Computed values

KLi2SeCl in I4mm, tetragonal by HSE06+BSE → EB of the lowest-lying direct exciton 0.699 eV, energy of the lowest optically active exciton 3.134 eV, RI at 589 nm (incl. excitons) 2.028
Cs2Al2As2S in C2/m, monoclinic, P = 4 GPa by DFT (r2SCAN) → softest optical mode frequency at q = 0 (negative if unstable) 61.85 cm⁻¹
TaMo5Rh2 in P-4m2 by hybrid DFT (HSE06) (remark: doubtful: it includes the strain energy of another functional's geometry) → heat of formation -0.05 eV atom⁻¹
CsRb3Se2 in P-4m2, tetragonal by DFT (r2SCAN) → heat of formation -1.26 eV atom⁻¹
SnHgTeSe in Cm, monoclinic by DFT (LDA) → volume per atom 30.6 Å3/atom
Sr2ScO3Cl in P4/nmm by DFT (LDA) → calculated direct band gap 4.004 eV
Mn4Pd3Cu in P4/mmm, tetragonal by DFT (LDA) (remark: not the ground state) → largest local magnetic moment (spin contribution) 3.879 μ_B
MgLu2Zn in Fm-3m by MACE-MPA-0 (machine-learned potential) → softest optical mode frequency at q = 0 (negative if unstable) 72.51 cm⁻¹